Computed values

TiZrCa₂Si₂O₁₀ (space group #2) by r2SCAN+rVV10 => calculated band gap 3.7 eV
alpha-ZnK₂Br₄ by HSE06 => calculated band gap 5.0 eV
CdTi₄C₃ (space group #194) by r2SCAN => calculated band gap 0.0 eV
pyrochlore Zr₂Y₂O₇ by G0W0 with spin-orbit coupling => calculated band gap 4.9 eV
Sr3ZrTi2O9 (space group C2/m) by HSE06 => calculated band gap 3.6 eV
TbH₂Br (space group #166) by HSE06 (remark: 4f levels left out) => calculated band gap 2.4 eV
SiF4 (space group I-43m) by HSE06 => calculated band gap 10.1 eV
In₂CdSeS₃ (space group #44) by HSE06 => calculated band gap 1.8 eV
AuLa₄Cl₃ (space group #139) by HSE06 => calculated band gap 0.0 eV
SnCdAg₂Te₄ (space group #82) by r2SCAN+rVV10 => calculated band gap 0.3 eV
BeHgTe₂ (space group #122) by an optimally tuned hybrid with spin-orbit coupling => calculated band gap 1.7 eV
Ba16SbP7O24N8 (space group Cm) by DD-r2SCANH with spin-orbit coupling => calculated band gap 5.5 eV
Bi₂O₆S (space group #15) by HSE06 => calculated band gap 4.0 eV
Al72O71N24S (space group Cm) by an optimally tuned hybrid => calculated band gap 6.2 eV
BiAg₂SbSe₄ (space group #119) by HSE06 => calculated band gap 0.0 eV
SrCa₃V₄P₈O₃₂ (space group #12) by r2SCAN+U => calculated band gap 1.6 eV